DFT results

We ran r2SCAN on the point defect As(P)[0] (site 1 of 2) in ordered InP₀.₅As₀.₅ (Cm, no. 8) (32-atom simulation cell, with respect to the elemental phases) and found that its formation energy is -0.03 eV.

When a neutral Ge-on-Ir antisite in SrMgIrGe2 (I-4m2) (25-atom cell, from the pure elements) is calculated with PET-OMat-S (machine-learned potential), the formation energy is 0.31 eV.

We ran PBEsol on the point defect v(Mg)[0] (site 1 of 2) in Mg₃AgIn₁₂ (P4/mmm, no. 123) (32-atom simulation cell, with respect to the elemental phases) and found that its formation energy is 0.57 eV.

When the point defect Va(V)[0] in Mg₃VO₄ (Pm-3m, no. 221) (32-atom simulation cell, with respect to the elemental phases) is calculated with r2SCAN, the formation energy is 0.34 eV.

We ran r2SCAN on a neutral In vacancy in In2Al3Sb5 (I-4m2) (30-atom cell, from the pure elements) and found that its formation energy is 3.03 eV.

We ran LDA on the point defect v(As)[0] (site 1 of 3) in GaAl₆P₄As₃ (R3m, no. 160) (42-atom simulation cell, with respect to the elemental phases) (remark: doubtful: it includes the strain energy of another functional's geometry) and found that its formation energy is 4.15 eV.

We ran PBEsol on the point defect Cu(Al)[0] (next to 6 Al and 4 Cu) in ZrCu₅Al₇ (C2, no. 5) (26-atom simulation cell, with respect to the elemental phases) and found that its formation energy is -0.51 eV.

We ran PBEsol on a neutral Te-on-Se antisite in Ca4Te3Se (Pm-3m) (32-atom cell, from the pure elements) and found that its formation energy is 0.45 eV.

When the point defect Caᵢ[0] in ordered Ba₀.₅Ca₀.₅CuSi (P-3m1, no. 164) (24-atom simulation cell, with respect to the elemental phases) is calculated with LDA (remark: doubtful: it includes the strain energy of another functional's geometry), the formation energy is 1.65 eV.

We ran HSE06 on the point defect Li(Co)[0] in Na₂LiCoH₆ (P-3m1, no. 164) (60-atom simulation cell, with respect to the elemental phases) and found that its formation energy is 5.82 eV.

We ran HSE06 on the point defect Oᵢ[0] in FeTi₂O₅ (Cmcm, no. 63) (48-atom simulation cell, with respect to the elemental phases) (remark: doubtful: it includes the strain energy of another functional's geometry) and found that its formation energy is 0.97 eV.

We ran MACE-MPA-0 (machine-learned potential) on the point defect v(Hf)[0] in HfOsAs (P31m, no. 157) (27-atom simulation cell, with respect to the elemental phases) and found that its formation energy is 1.54 eV.